Crystal; System; Method; Remark; Result
the third transition state in the aqueous cleavage of the Si-N bond of SiCl(OH)2-NHSiH3 (a cluster model of nitride with leftover Cl) by water (helped by H3PO4); "3 further explicit waters, etchant at 1 mol/L, associative path; at this point: Si-N breaks"; B3LYP-D4/C-PCM; -; "Si–N distance to the leaving group 2.766 Å; magnitude of the imaginary wavenumber 96 cm⁻¹"
5-layer WS2 slab with the stacking sequence AbA-BcB-AbA-BaB-AbA; registry given bottom first, anions in caps; r2SCAN+rVV10; not checked against measurements; "VBM at Γ relative to the vacuum level above -5.307 eV; wavefunction weight on layer 1 from the bottom at the valence band edge Ev 9 %; wavefunction weight on layer 2 from the bottom at the valence band edge Ev 36 %; wavefunction weight on layer 3 from the bottom at the valence band edge Ev 35 %; wavefunction weight on layer 4 from the bottom at the valence band edge Ev 17 %; wavefunction weight on layer 5 from the bottom at the valence band edge Ev 3 %"
amorphous InGaZnO4 containing one interstitial O2 molecule; charge state 0, triplet O2, neither O atom bonded to a metal; r²SCAN; a learned potential made the glass; "d_O–O 1.207 Å; highest harmonic wavenumber of the defect with the host atoms frozen 1594 cm⁻¹; Bader charge averaged over those O atoms -0.03 e"
amorphous multicomponent oxide with In, Ga and Zn cations in a mole ratio of 4:1:1; "O atom (bonded to 2 In and 1 Zn; 3.87 Å from the defect) at an O vacancy (charge 0; the missing O was bonded to 2 In, 1 Ga and 1 Zn; nearest metals Ga at 1.3 Å, In at 2.0 Å, In at 2.4 Å, Zn at 2.5 Å and In at 3.5 Å)"; r²SCAN; "such values missed their lab check; a learned potential made the glass; the sign means little, as η is near 1"; "oxygen-17 quadrupolar coupling C_Q 4.60 MHz; electric field gradient asymmetry parameter 0.97"
bare W(110) surface; "methoxo(methyl)bis(methylcyclopentadienyl)hafnium adsorbed on a full inhibitor layer of aniline (bound by aniline → C6H6N* + ½ H2; 2.0 per nm²), less one molecule per cell,, 1.48 nm² periodic slab, gas held at 10 Pa"; transition-state theory on optB88-vdW//r2SCAN+rVV10; "not checked against measurements; with estimated vibrations"; log10 θeq of the intact molecule at 250 °C, neglecting reactions -1.7
reaction TaO2I(g) → TaO2(g) + I(g); -; PBE0-D3(BJ)//ωB97X-D3(BJ); not checked against measurements; bond cleavage energy at 0 K 3.18 eV
[Co(C2H5O7P2)(H2O)4]⁻ anion in water; "octahedral, quartet, ligand bound by 2 phosphoryl O, protonated at alcohol O and phosphoryl O; ligand, in any protonation state: 1-hydroxyethane-1,1-diphosphonate"; B3LYP-D4/C-PCM with 12 explicit outer waters; -; "average distance from cobalt to the bound phosphoryl oxygen 2.128 Å; mean Co–O(water) bond distance 2.141 Å; no. of H-bonds donated to outer H₂O 5; number of HOH···solute hydrogen bonds from the outer waters 8"
gaseous diiodosilane (SiH2I2); Si atom (bonded to 2 H and 2 I), isolated gas-phase molecule; PBEsol ΔSCF on r2SCAN+rVV10 geometries; -; "Si 2p3/2 core-electron binding energy (CEBE) relative to vacuum after calibration to a single measured line 107.97 eV; shift in Si 2p3/2 core ionisation energy relative to silicon attached to 4 H in SiH4 gas 0.87 eV"
indium(III) nitride (InN); -; HSE06; -; "In-N bond length (4 nearest N atoms) 2.16 Å; force constant k of the In–N stretch (4 nearest N atoms) 6.9 eV/Å²"
hydroxylated α-Al2O3(0001) (15.3 bridging OH/nm²); "Hf atom (in Br3Hf; bonded to 3 Br, and to 3 O of the surface) of the adsorbed product of the step O-H* + HfBr4 → O-HfBr3* + HBr, coverage = 0.73/nm2"; HSE06 ΔSCF on r2SCAN+rVV10 geometries; "not checked against measurements; the product may have lower forms; less sure for a transition metal in a compound"; shift in Hf 4f7/2 core ionisation energy relative to hafnium attached to 4 Br in HfBr4 gas -2.85 eV
isolated system of one neutral calcium atom and one neutral mercury atom; lowest electronic state found, unrestricted calculation; scalar-relativistic r2SCAN; -; "⟨S**2⟩ at r = 0.3 Å 0.00; ⟨S**2⟩ at r = 0.35 Å 0.00; ⟨S**2⟩ at r = 0.4 Å 0.00; ⟨S**2⟩ at r = 0.45 Å 0.00; ⟨S**2⟩ at r = 0.5 Å 6.01; ⟨S**2⟩ at r = 0.6 Å 6.00"
reaction of H3PO4 with Ga(OH)2(H2O)–AsH2 (model compound for GaAs) that cleaves the Ga–As linkage in aqueous solution; 6 additional explicit waters, etchant concentration 1 mol/L, via initial coordination of the entering group to the metal; PBE0-D3(BJ)/SMD//B3LYP-D4; "this method missed its lab check; a structure keeps a stray imaginary mode; includes the metal's uptake of water; the metal may hold too few waters"; ΔG(separated reactants → product complex) at 25 °C -25.7 kJ mol⁻¹